Calculated properties

With PBEsol + harmonic transition-state theory on rescaled r2SCAN geometries and vibrations, we obtain for O migration by the interstitial mechanism in TiAl in P4/mmm (in the slowest direction, nearly isotropic) (remark: not checked against measurements; run without spin, though r2SCAN would give the crystal moments; a lower path may have been missed; reaching this path from the most stable site may cost more) a log₁₀[D(100 °C)/(m² s⁻¹)] of -24.5, a log₁₀[D(400 °C)/(m² s⁻¹)] of -16.2, a log₁₀[D(800 °C)/(m² s⁻¹)] of -12.3, an effective activation energy of diffusivity, −kB d(ln D)/d(1/T), at 400 °C of 1.39 eV and a log₁₀[D₀/(m² s⁻¹)] at 400 °C of -5.8. With r2SCAN+rVV10 + harmonic transition-state theory on rescaled r2SCAN geometries and vibrations, we obtain for hydrogen diffusing interstitially in titanium trialuminide in I4/mmm, No. 139 (slowest axis [001], without tunneling correction) (remark: not checked against measurements) a log₁₀[D(100 °C)/(m² s⁻¹)] of -18.5, a log₁₀[D(400 °C)/(m² s⁻¹)] of -12.5, a log₁₀[D(800 °C)/(m² s⁻¹)] of -9.8, an effective activation energy of diffusivity, −kB d(ln D)/d(1/T), at 400 °C of 0.98 eV and a log₁₀[D₀/(m² s⁻¹)] at 400 °C of -5.2. With r2SCAN + harmonic transition-state theory, we obtain for nitrogen diffusing interstitially in titanium in P63/mmc, No. 194 (least favorable direction for diffusion, contained in the (001) plane) (remark: this method missed its lab check on diffusivities) a log₁₀[D(100 °C)/(m² s⁻¹)] of -39.7, a log₁₀[D(400 °C)/(m² s⁻¹)] of -24.6, a log₁₀[D(800 °C)/(m² s⁻¹)] of -17.6, an effective activation energy of diffusivity, −kB d(ln D)/d(1/T), at 400 °C of 2.50 eV and a log₁₀[D₀/(m² s⁻¹)] at 400 °C of -5.9. Calculations on an extra Cl atom in amorphous Ti35Si22N43 (mean over cells, no tunneling) with r2SCAN + harmonic transition-state theory (remark: not checked against measurements; a most stable site has a host atom moved to another place, and a lower one may have been missed; mostly host atoms move at a saddle, so the prefactor is poor; the glass itself settled at a site, which makes this unsure; the chain of hops may not join up in DFT; for H in metallic glasses such barriers are mostly above the measured ones; a learned potential made the glass; may be off by several orders of magnitude) yield a diffusion coefficient at 25 °C as log₁₀(D/(m²/s)) of -71.9, a diffusion coefficient at 100 °C as log₁₀(D/(m²/s)) of -58.8 and a diffusion coefficient at 400 °C as log₁₀(D/(m²/s)) of -35.7. Calculations on boron diffusing interstitially in elemental ruthenium in P63/mmc, No. 194 (least favorable direction for diffusion, contained in the (001) plane) with r2SCAN + harmonic transition-state theory (remark: this method missed its lab check on diffusivities) yield a log₁₀[D(100 °C)/(m² s⁻¹)] of -32.3, a log₁₀[D(400 °C)/(m² s⁻¹)] of -20.3, a log₁₀[D(800 °C)/(m² s⁻¹)] of -14.7, an effective activation energy of diffusivity, −kB d(ln D)/d(1/T), at 400 °C of 1.99 eV and a log₁₀[D₀/(m² s⁻¹)] at 400 °C of -5.4. With PBEsol + harmonic transition-state theory on rescaled r2SCAN geometries and vibrations, we obtain for hydrogen diffusing interstitially in columbium in Im-3m, No. 229 (ignoring quantum-mechanical tunneling) (remark: the same calculation in r2SCAN missed its lab check on activation energies; rough, as the barrier is comparable to kT) a log₁₀[D(100 °C)/(m² s⁻¹)] of -8.6, a log₁₀[D(400 °C)/(m² s⁻¹)] of -7.7, a log₁₀[D(800 °C)/(m² s⁻¹)] of -7.3, an effective activation energy of diffusivity, −kB d(ln D)/d(1/T), at 400 °C of 0.14 eV and a log₁₀[D₀/(m² s⁻¹)] at 400 °C of -6.7. With PBEsol + harmonic transition-state theory on rescaled r2SCAN geometries and vibrations, we obtain for H migration by the interstitial mechanism in RuTi in Pm-3m (no tunneling) (remark: not checked against measurements) a log₁₀[D(100 °C)/(m² s⁻¹)] of -10.9, a log₁₀[D(400 °C)/(m² s⁻¹)] of -9.0, a log₁₀[D(800 °C)/(m² s⁻¹)] of -8.2, an effective activation energy of diffusivity, −kB d(ln D)/d(1/T), at 400 °C of 0.31 eV and a log₁₀[D₀/(m² s⁻¹)] at 400 °C of -6.7. With RPBE + harmonic transition-state theory on rescaled r2SCAN geometries and vibrations, we obtain for nitrogen diffusing interstitially in titanium monosilicide in Pnma, No. 62 (in the direction of most rapid transport, [010]) (remark: not checked against measurements) a log₁₀[D(100 °C)/(m² s⁻¹)] of -19.4, a log₁₀[D(400 °C)/(m² s⁻¹)] of -13.7, a log₁₀[D(800 °C)/(m² s⁻¹)] of -11.0, an effective activation energy of diffusivity, −kB d(ln D)/d(1/T), at 400 °C of 0.94 eV and a log₁₀[D₀/(m² s⁻¹)] at 400 °C of -6.6. With r2SCAN + harmonic transition-state theory, we obtain for helium diffusing interstitially in titanium disilicide in Fddd, No. 70 (slowest direction [010], axes chosen so that a < b < c) (remark: not checked against measurements; most of the impurity would be trapped at vacancies, so a measured diffusivity would be lower) a log₁₀[D(100 °C)/(m² s⁻¹)] of -9.9, a log₁₀[D(400 °C)/(m² s⁻¹)] of -8.6, a log₁₀[D(800 °C)/(m² s⁻¹)] of -8.0, an effective activation energy of diffusivity, −kB d(ln D)/d(1/T), at 400 °C of 0.21 eV and a log₁₀[D₀/(m² s⁻¹)] at 400 °C of -7.0. Calculations on F migration by the interstitial mechanism in Al in Fm-3m with PBEsol + harmonic transition-state theory on rescaled r2SCAN geometries and vibrations (remark: not checked against measurements; most of the impurity would be trapped at vacancies, so a measured diffusivity would be lower) yield a log₁₀[D(100 °C)/(m² s⁻¹)] of -13.8, a log₁₀[D(400 °C)/(m² s⁻¹)] of -10.7, a log₁₀[D(800 °C)/(m² s⁻¹)] of -9.2, an effective activation energy of diffusivity, −kB d(ln D)/d(1/T), at 400 °C of 0.52 eV and a log₁₀[D₀/(m² s⁻¹)] at 400 °C of -6.8. Calculations on fluorine diffusing interstitially in nickel monoaluminide in Pm-3m, No. 221 with RPBE + harmonic transition-state theory on rescaled r2SCAN geometries and vibrations (remark: not checked against measurements; most of the impurity would be trapped at vacancies, so a measured diffusivity would be lower) yield a log₁₀[D(100 °C)/(m² s⁻¹)] of -11.0, a log₁₀[D(400 °C)/(m² s⁻¹)] of -9.3, a log₁₀[D(800 °C)/(m² s⁻¹)] of -8.5, an effective activation energy of diffusivity, −kB d(ln D)/d(1/T), at 400 °C of 0.29 eV and a log₁₀[D₀/(m² s⁻¹)] at 400 °C of -7.1. Calculations on oxygen diffusing interstitially in tungsten monocarbide in P-6m2, No. 187 (least favorable direction for diffusion, contained in the (001) plane) with RPBE + harmonic transition-state theory on rescaled r2SCAN geometries and vibrations (remark: not checked against measurements; a lower path may have been missed; most of the impurity would be trapped at vacancies, so a measured diffusivity would be lower) yield a log₁₀[D(100 °C)/(m² s⁻¹)] of -42.7, a log₁₀[D(400 °C)/(m² s⁻¹)] of -26.2, a log₁₀[D(800 °C)/(m² s⁻¹)] of -18.5, an effective activation energy of diffusivity, −kB d(ln D)/d(1/T), at 400 °C of 2.75 eV and a log₁₀[D₀/(m² s⁻¹)] at 400 °C of -5.6. Calculations on an excess hydrogen atom in a-TaN (average over simulation cells, without tunneling correction) with PBEsol + harmonic transition-state theory on rescaled r2SCAN geometries and vibrations (remark: not checked against measurements; for H in metallic glasses such barriers are mostly above the measured ones; a learned potential made the glass; may be off by several orders of magnitude) yield a diffusion coefficient at 25 °C as log₁₀(D/(m²/s)) of -25.2, a diffusion coefficient at 100 °C as log₁₀(D/(m²/s)) of -21.4 and a diffusion coefficient at 400 °C as log₁₀(D/(m²/s)) of -14.6. Calculations on sulfur diffusing interstitially in ruthenium monoaluminide in Pm-3m, No. 221 with r2SCAN + harmonic transition-state theory (remark: not checked against measurements; most of the impurity would be trapped at vacancies, so a measured diffusivity would be lower) yield a log₁₀[D(100 °C)/(m² s⁻¹)] of -21.1, a log₁₀[D(400 °C)/(m² s⁻¹)] of -14.3, a log₁₀[D(800 °C)/(m² s⁻¹)] of -11.1, an effective activation energy of diffusivity, −kB d(ln D)/d(1/T), at 400 °C of 1.13 eV and a log₁₀[D₀/(m² s⁻¹)] at 400 °C of -5.8. Calculations on an excess oxygen atom in a-W4N (average over simulation cells, without tunneling correction) with r2SCAN + harmonic transition-state theory (remark: not checked against measurements; the glass itself settled at a site, which makes this unsure; a most stable site has a host atom moved to another place, and a lower one may have been missed; for H in metallic glasses such barriers are mostly above the measured ones; a learned potential made the glass; may be off by several orders of magnitude) yield a diffusion coefficient at 25 °C as log₁₀(D/(m²/s)) of -43.4, a diffusion coefficient at 100 °C as log₁₀(D/(m²/s)) of -36.0 and a diffusion coefficient at 400 °C as log₁₀(D/(m²/s)) of -22.9. Calculations on an extra H atom in amorphous TiSi (mean over cells, no tunneling) with RPBE + harmonic transition-state theory on rescaled r2SCAN geometries and vibrations (remark: not checked against measurements; for H in metallic glasses such barriers are mostly above the measured ones; a learned potential made the glass; may be off by several orders of magnitude) yield a diffusion coefficient at 25 °C as log₁₀(D/(m²/s)) of -23.9, a diffusion coefficient at 100 °C as log₁₀(D/(m²/s)) of -20.3 and a diffusion coefficient at 400 °C as log₁₀(D/(m²/s)) of -14.1.